chalcostibite CuSbS2 [Pnma], -2.4% uniaxial strain along [010] / r2SCAN / lowest zone-center optical phonon frequency (negative if imaginary): 36.44 cm^-1